face-centered cubic platinum was studied in PBE, where its density of states N(E) averaged over approximately EF ± 0.4 eV equals 1.570 states/eV per atom.